Simulation summary

* reaction 2 CoAl(s) + Co(CH2CHCH2)(CO)3(g) → Al2O3(s) + 3 Co(s) + 19/4 C(s) + 5/4 CH4(g): RPBE//rev-vdW-DF2 (remark: this method missed its lab check, putting depositions too far uphill) reaction energy from total electronic energies -8.04 eV, reaction free energy at 200 °C with each gas at 1 bar -7.33 eV, reaction free energy at 300 °C with each gas at 1 bar -7.19 eV, reaction free energy at 400 °C with each gas at 1 bar -7.03 eV
* amorphous InGaZnO4 (cooled at 270 K/ps), O atom (bonded to 2 In, 1 Ga and 1 Zn; to 1 In, 1 Ga and 1 Zn without the defect; 3.95 Å from the defect) at interstitial H (charge +1; as a hydroxyl; nearest metals Zn at 2.4 Å, Zn at 2.6 Å, In at 2.7 Å, Ga at 3.0 Å and In at 3.0 Å): HSE06 on r²SCAN geometries (remark: such values missed their lab check; a learned potential made the glass; includes a lasting rearrangement of the glass) C_Q(¹⁷O) 3.93 MHz
* alpha-Al₂O₃, interstitial N atom (Nᵢ), charge +2, spin 1/2, about C1 symmetry, nucleus: O with 4 Al at 1.87 to 1.93 Å, 2.28 Å from the atom with the most spin: PBEsol on HSE06 geometries (remark: a lower, rearranged state exists; the sign means little, as η is near 1) eQV_zz/h at the ¹⁷O nucleus -2.40 MHz
* Zr(NMe2)4 adsorbed on bare Ni(111), coverage 1.20 × 10¹⁴ cm⁻², molecular state: rev-vdW-DF2 (remark: the same calculation in r2SCAN+rVV10 missed its lab check) adsorption energy, negative when adsorption is favourable -2.66 eV
* reaction Ru(tmm)(CO)3* → Ru(CH2C(CH)CH2)(CO)3* + H* on Ru(0001) precovered with 1.9 tmm per nm², 1.59 nm² cell, tmm: trimethylenemethane: optB88-vdW//rev-vdW-DF2 (remark: the same calculation in rev-vdW-DF2 missed its lab check on clean surfaces' barriers) activation barrier relative to the adsorbed reactant 0.51 eV, ETS relative to the gas-phase reactant -2.52 eV, difference in gas-referenced transition-state energy between the covered and clean surfaces (covered − clean) 0.21 eV
* loss of one N atom from adsorbed NBN to the Rh(211) surface, leaving BN* and N*: harmonic transition-state theory on r²SCAN+rVV10//rev-vdW-DF2 (remark: the same calculation in rev-vdW-DF2 missed its lab check on barriers; the barrier may be too low, as DFT didn't follow the whole path; the slab's lower magnetic state isn't used) log10 kf(200 °C) in s⁻¹ 6.9, log10 kf(300 °C) in s⁻¹ 7.9, log10 kf(400 °C) in s⁻¹ 8.7, 300 °C reverse rate constant per site at unit coverages, log10(k/s⁻¹) 2.4
* gaseous TiCl(OMe)2, name: chlorodimethoxotitanium: ωB97M-V//ωB97X-D3(BJ) (remark: a ground state's spin is unsure) Ti 3d character of the excess-electron orbital in the relaxed anion 86 %, Cl 3p character of the excess-electron orbital in the relaxed anion 6 %, contribution from outside the free atoms' occupied shells to the extra electron's orbital in the optimised anion 6 %, RMS radius of the excess-electron orbital in the relaxed anion 1.2 angstrom
* ScF₃(100) at its fivefold site, top Sc atom (originally bonded to 5 F) carrying 2 Cl (the surface has 2 F fewer), 1.62 nm² surface cell: r²SCAN+rVV10 (remark: a state may be metastable) Bader charge on Sc 2.22 e, total Bader charge of the ligands -1.41 e, outward displacement of the Sc atom 0.03 angstrom, shortest Sc-surface bond distance, d_min 1.97 angstrom, residual coordination number of the Sc atom to the surface 4